Sr2Cu2CdO2Se2 [#139] was studied in r2SCAN, where its mh* (harmonic average over directions) equals 0.610 m₀.
C9H8ClNO3 [#2] (6 GPa) was studied in rVV10 (remark: doubtful: the cell isn't fully relaxed), where its mh* (harmonic average over directions) equals 3.961 m₀.
Within PBEsol, Ba3V2O8 [R-3m] (+2% biaxial strain in the (0001) plane) is found to have a mh* (harmonic average over directions) of 2.243 m₀, an elastic strain energy of 4.137 meV atom⁻¹ and a mean biaxial stress (tension positive) of 2.291 GPa.
Within LAK, Hf2ZrTiO8 [#111] (remark: doubtful) is found to have a mh* (harmonic average over directions) of 2.417 m₀.
S [#154] (1 GPa) was studied in OFR2, where its mh* (harmonic average over directions) equals 1.606 m₀.
Within MS-B86bl, Fe2As2TeSe [#2] (remark: doubtful) is found to have a mh* (harmonic average over directions) of 1.121 m₀.
K3Tl3H4F2 [C2] (on the lattice of Cs3K3H4F2) was studied in LDA (remark: doubtful), where its mh* (harmonic average over directions) equals 0.578 m₀.
Within r2SCAN, Cd4SSe2Te [#115] is found to have a mh* (harmonic average over directions) of 0.254 m₀.
Cd2HgZnS4 [#6] (-1.5% equibiaxial strain in (001)) was studied in r2SCAN, where its mh* (harmonic average over directions) equals 0.363 m₀, its elastic strain energy equals 3.189 meV atom⁻¹ and its mean biaxial stress (tension positive) equals -1.321 GPa.
Within r2SCAN, PbAl2S4 [I422] is found to have a mh* (harmonic average over directions) of 1.168 m₀.
HfPt2S2Se4 [Cm] was studied in rev-vdW-DF2 (remark: doubtful), where its mh* (harmonic average over directions) equals 0.763 m₀.
wurtzite-derived ZnSiN2 (shear strain of +4.5% between the [001] and [100] directions) was studied in r2SCAN, where its mh* (harmonic average over directions) equals 1.215 m₀, its elastic strain energy equals 6.651 meV atom⁻¹ and its stress in shear equals 4.570 GPa.